First-principles data

HSE run on elpasolite-type (NH4)2NaGaF6 finished: ε∞ = 2.03, optical refractive index = 1.43, optical birefringence = 0.000, reflectivity below the band gap = 0.031, αel = 9.27 Å³ per formula unit
HSE run on Sr2CaWO6 [P21/c] finished: ε∞ = 3.78, optical refractive index = 1.94, optical birefringence = 0.016, reflectivity below the band gap = 0.103, αel = 15.9 Å³ per formula unit
r2SCAN and HSE06 run on GdOCl [P4/nmm] finished: ε∞ = 3.97, ε0 − ε∞ = 11.5, optical refractive index = 1.99, optical birefringence = 0.060, reflectivity below the band gap = 0.110, αel = 6.22 Å³ per formula unit
HSE run on Ag2ReCl6 (silver hexachlororhenate) [No. 148] finished: ε∞ = 4.14, optical refractive index = 2.03, optical birefringence = 0.050, reflectivity below the band gap = 0.116, αel = 24.7 Å³ per formula unit